First-principles data

reaction of adsorbed AlH$_{3}$ with adsorbed CuCl to form adsorbed AlH$_{3}$Cl and an adsorbed copper atom on Al/Cu-terminated η2-CuAl(001), with cell axes ordered b < c < a
functional: harmonic transition-state theory on RPBE//rev-vdW-DF2
remark: a lower path, on which other bonds change too, may exist
log10 k$_{fwd}$ (s⁻¹ per site, unit coverages) at 200 °C: 4.1
log10 k$_{fwd}$ (s⁻¹ per site, unit coverages) at 300 °C: 5.6
log10 k$_{fwd}$ (s⁻¹ per site, unit coverages) at 400 °C: 6.6
base-10 logarithm of the per-site reverse rate constant in s⁻¹ at 300 °C and unit coverages: 5.8

monoclinic ZrO$_{2}$, Cl$_{O}$–Sc$_{Zr}$ pair, charge +1, spin 1/2, on the O site with 3 Zr at a mean 2.09 Å, about C1 symmetry, nucleus: Zr with 7 O at 2.04 to 2.27 Å, 2.18 Å from the atom with the most spin
functional: PBEsol on HSE06 geometries
remark: this charge is never the stable one; the isotropic part lacks core polarization
Zr-91 spin-dipolar hyperfine constant A$_{dip}$ (A∥ = A$_{iso}$ + 2A_dip): 0.40 MHz

amorphous In-Ga-Zn oxide (In:Ga:Zn = 3:1:2), O atom (of a hydroxyl; neighbours Zn at 2.11 Å (which has 4 O), In at 2.17 Å (5 O), In at 2.34 Å (6 O); H at 0.980 Å; 0.98 Å from the defect) at interstitial H (charge +1; as a hydroxyl; nearest metals Zn at 2.4 Å, In at 2.5 Å, Zn at 2.7 Å, In at 2.8 Å and Ga at 2.8 Å)
functional: HSE06 ΔSCF on r2SCAN geometries
remark: a learned potential made the glass; without the cell's charged background, about 0.2 eV higher per unit of positive charge
O 1s XPS binding energy shift vs. the mean over O atoms in the defect-free film: 2.05 eV

amorphous In-Zn-O with In:Zn = 1:2, Zn atom (bonded to 4 O at 1.92 to 1.98 Å), defect-free quenched configuration #3
functional: r2SCAN with semicore states
remark: such values missed their lab check; a learned potential made the glass
C_Q(⁶⁷Zn): 17.6 MHz

a-In–Ga–Zn–O with cation ratio In:Ga:Zn = 1:4:1, Ga atom (bonded to 4 O; 3.80 Å from the defect) at an O vacancy (charge +2; the missing O was bonded to 1 In, 1 Ga and 1 Zn; nearest metals Zn at 2.2 Å, In at 2.4 Å, Ga at 2.7 Å, Ga at 3.2 Å and Ga at 3.8 Å)
functional: r2SCAN meta-GGA
remark: such values missed their lab check; a learned potential made the glass
quadrupole interaction constant C_Q of the ⁷¹Ga nucleus: 11.9 MHz
η$_{Q}$: 0.51

trigonal Ni$_{2}$Al$_{3}$ [P$\bar{3}$m1], I trapped at a vacancy of Al, lowest-energy V_Al site, I coordination: 5 Ni + 6 Al, incl. E$_{f}$(V_Al), μ_I from I2(g), μ_Al from pure Al
functional: PBEsol on rescaled r2SCAN geometries
remark: not checked against measurements
solution energy without ZPE correction: 2.77 eV
energy of solution corrected for zero-point vibrations using r2SCAN frequencies: 2.79 eV

h-BN [P63/mmc], Be on B's site next to Si on B's site, at the measured lattice, charge -1, spin 1/2, about C1 symmetry, nucleus: N with 2 B at 1.42 to 1.43 Å and 1 Si at 1.70 Å, 1.7 Å from the atom with the most spin
functional: r2SCAN on HSE06 geometries
remark: this charge is never the stable one; in a test radical the isotropic part was over 25% off the all-electron value
a$_{iso}$(¹⁴N): 22.4 MHz
axial part b of the ¹⁴N hyperfine interaction (A∥ = a$_{iso}$ + 2b): 2.72 MHz

the aqueous reaction Si(OH)2(NHSiH3)(OP(O)(OH)2) + H2O2 → SiH3(NH2) + Si(OH)2(OOH)(OP(O)(OH)2), undissociated molecules at 1 mol/L in pure water, no explicit solvent
functional: ωB97M-V/C-PCM//B3LYP-D4
remark: checked against only a few measurements
reaction free energy at 25 °C: -16.3 kJ mol⁻¹

β-SiC, C$_{Si}$–V$_{Si}$ pair, minimum-energy configuration at every charge state
functional: DD-r2SCAN
remark: the spin is unsure; not checked against measurements
V$_{rel}$ (q = 0): -6.4 Å^3
lower bound over defect orientations of the formation energy change per unit tensile biaxial strain in the (001) plane, defect charge 0: 50 meV/%
upper bound over defect orientations of the formation energy change per unit tensile biaxial strain in the (001) plane, defect charge 0: 164 meV/%
strain sensitivity of the defect formation energy under [110] uniaxial tensile stress, signed minimum over orientations (q = 0): 4 meV/%
dE_f/dε for uniaxial stress ∥ [110] (ε > 0 in tension, q = 0, max. over orientations): 97 meV/%

cubic Ni$_{3}$Si [Pm$\bar{3}$m], He trapped at a vacancy of Ni, He at Ni vacancy, 8 Ni and 4 Si neighbours, vacancy formation included, He gas and elemental Ni references
functional: r2SCAN+rVV10 on rescaled r2SCAN geometries
remark: not checked against measurements
solution energy without ZPE correction: 3.81 eV
energy of solution corrected for zero-point vibrations using r2SCAN frequencies: 3.91 eV

oxidative addition RhH(CO)$_{3}$(g) + GeH$_{4}$(g) → RhH$_{2}$(GeH$_{3}$)(CO)$_{3}$(g)
functional: CCSD(T)//ωB97X-D3(BJ)
remark: the same calculation in ωB97M-V missed its lab check on transition metals' reaction enthalpies
enthalpy change of the reaction at 298 K: -68.2 kJ mol⁻¹

solid Ta(C8H16N2)(C5Me5)(NHtBu) (C8H16N2 has SMILES C=C([N-]C(C)C)[N-]C(C)C), molecular crystal, space group P21/c, Z = 4 in the primitive cell
functional: rev-vdW-DF2
density: 1.523 g/cm³
unique-axis length: 13.807 angstrom

bixbyite Y$_{2}$O$_{3}$, Zr$_{Y}$, charge 0, spin 1/2, on the Y site with 6 O at a mean 2.28 Å, about C3 symmetry, nucleus: Y with 6 O at 2.25 to 2.33 Å, 3.52 Å from the atom with the most spin, mean of 3 alike
functional: PBEsol on HSE06 geometries
integrated spin magnetization in the atom's Voronoi volume: 0.005 electrons

solid La(C17H29)2(BH4) (C17H29 has SMILES CC(C)(C)c1cc(C(C)(C)C)[c-](C(C)(C)C)c1), molecular crystal, space group C2/c, 2 formula units per primitive cell, hypothetical packing copied from the Dy analogue
functional: r2SCAN-D4//rev-vdW-DF2
remark: the same calculation in rev-vdW-DF2 missed its lab check on differences between like compounds; the molecule's bonding changes as it leaves the crystal
magnitude of the static lattice energy (vibrations neglected): 122.8 kJ mol⁻¹
Δ$_{sub}$H at 298 K (approximated by static Δ$_{sub}$E − 2RT): 117.9 kJ mol⁻¹
D4 dispersion contribution to the static sublimation energy: 104.4 kJ mol⁻¹

SiF$_{3}$N(CH$_{3}$)$_{2}$* dissociation into N(CH$_{3}$)$_{2}$* and SiF$_{3}$* on the Co/Si-terminated CoSi$_{2}$(110) surface
functional: rev-vdW-DF2
remark: not checked against measurements
ΔE$_{rxn}$ (species adsorbed separately): -0.80 eV

wurtzite GaN, Sc$_{Ga}$–N$_{i}$ pair, charge 0, spin 1/2, about C1 symmetry, nucleus: Ga with 4 N at 1.84 to 1.93 Å, 1.84 Å from the atom with the most spin
functional: r2SCAN on HSE06 geometries
remark: the isotropic part lacks core polarization; in a test radical the isotropic part was over 25% off the all-electron value
⁶⁹Ga isotropic hyperfine coupling: -71.0 MHz
axial hyperfine coupling constant b of ⁶⁹Ga (with A∥ = a + 2b): 1.86 MHz

the reaction MoOF4* → MoOF3* + F* on Mo(110) precovered with 10.7 F per nm², 1.12 nm² cell
functional: harmonic transition-state theory on r2SCAN+rVV10//rev-vdW-DF2
remark: the same calculation in rev-vdW-DF2 missed its lab check on clean surfaces' barriers; the layer rearranges into a higher form than its reference, and a lower one may exist; an adsorbed state may be short-lived; the layer has a lower arrangement that the search missed; may be too fast, as any rise to the separated fragments isn't counted
base-10 logarithm of the forward reaction rate constant in s⁻¹ at 200 °C: 11.7
base-10 logarithm of the forward reaction rate constant in s⁻¹ at 300 °C: 11.9
base-10 logarithm of the forward reaction rate constant in s⁻¹ at 400 °C: 12.1

β-Si$_{3}$N$_{4}$(0001) with NH$_{2}$ and NH coverages of 6.0 and 6.0 nm⁻², band of the symmetric N-H stretch of hydrogen-bonded NH2 bonded to Si (one mode per cell) at the reacting site after the step Ru(dmbd)(CO)3 → Ru(dmbd)(CO)2* + CO (dmbd = 2,3-dimethylbutadiene), cell covering 1.5 square nanometres
functional: DFT (PBEsol)
remark: the product may have lower forms
mean bond distance of the stretching bonds: 1.021 angstrom

C [Fd-3m], Mg on C's site, neutral, 2 unpaired electrons, 1e20 defects/cm³
functional: HSE06 (partly with r2SCAN force constants) + T-matrix and Boltzmann transport
remark: the same calculation in r2SCAN missed its lab check; leaves out scattering by the defect's spin or reorientation; rough, as its spin state depends on the k-points; rough, as a distortion around the defect is nearly unstable
avg. phonon-defect scattering rate (ΔIFC only, f = 4 THz): 940 ns⁻¹
avg. phonon-defect scattering rate (ΔIFC only, f = 6 THz): 48 ns⁻¹
avg. phonon-defect scattering rate (ΔIFC only, f = 8 THz): 64 ns⁻¹
avg. phonon-defect scattering rate (ΔIFC only, f = 12 THz): 390 ns⁻¹
avg. phonon-defect scattering rate (ΔIFC only, f = 16 THz): 250 ns⁻¹
avg. phonon-defect scattering rate (ΔIFC only, f = 24 THz): 170 ns⁻¹

a shorted capacitor of polar (Pca21) Hf0.5Zr0.5O2 (001) between Ta-ended TaN(111) electrodes, 8 cation planes thick, ordered alloy, rock-salt TaN strained to fit the film, abrupt single-domain model, polarization counted from cubic fluorite, with 1/2 O added and 1/2 H added for each outermost cation at its top interface, polarized toward the top interface
functional: LDA on r2SCAN+rVV10 geometries
remark: not checked against measurements; an electrode reconstructed; an electrode reconstructed in the reference capacitor
electron barrier shift ΔΦ$_{e}$ at the upper interface (nonstoichiometric minus stoichiometric): -0.49 eV

gaseous Co(allyl)(CO)2, name: (allyl)dicarbonylcobalt
functional: B2GP-PLYP-D3(BJ)//ωB97X-D3(BJ)
remark: not checked against measurements; the double hybrid and the other functionals disagree; spin-contaminated; this method's vertical and adiabatic electronic energies are in an impossible order, so at least one is poor
electron affinity E(optimized neutral) − E(optimized anion): -0.60 eV

WSe2, recoiling W atom, 2H polytype, bonded to 6 Se, 150-atom cell at 0 K, at r2SCAN+rVV10's lattice, kicked along [-1 0.52 0.48 0.11], 36° from pointing at a bonded neighbour, on a line that passes 0.9 Å from the W atom 3.2 Å ahead, one trajectory after a recoil of 51.4 eV
functional: r2SCAN molecular dynamics
E$_{kin}$ of the PKA at 9.07 fs: 46.56 eV
E$_{kin}$ of the PKA at 12.32 fs: 42.72 eV
E$_{kin}$ of the PKA at 19.32 fs: 33.71 eV
E$_{kin}$ of the PKA at 27.46 fs: 21.01 eV
E$_{kin}$ of the PKA at 43.53 fs: 6.63 eV
E$_{kin}$ of the PKA at 62.25 fs: 3.22 eV

a Si dangling bond (backed by two Si and one Ge) near the interface of SiO2 on Si0.5Ge0.5(001) strained to Si, 0.8 Å into the Si0.5Ge0.5 from interface 2, total charge +1, reaction: Si-H + H on an anion → bare Si + H2
functional: r2SCAN meta-GGA
remark: one path at one site in one model; the reactants have a lower arrangement; the same calculation in HSE06 missed its lab check
activation barrier in the forward direction: 0.16 eV
energy change of the reaction (products minus reactants): -0.21 eV

zinc-blende GaP [F$\bar{4}$3m], O$_{P}$–H$_{i}$ pair, charge 0, C3v symmetry, local vibrational mode: the 4th highest of 4, in a phonon gap
functional: r2SCAN meta-GGA
remark: the cell may be too small
proportion of the vibrational mode's kinetic energy localised on the oxygen of the defect: 0.87
fraction of the mode's kinetic energy on a Ga atom 1.53 Å from the defect's H atom: 0.03
angular deviation from ⟨111⟩ of the motion of the oxygen atom in the defect: 0 degrees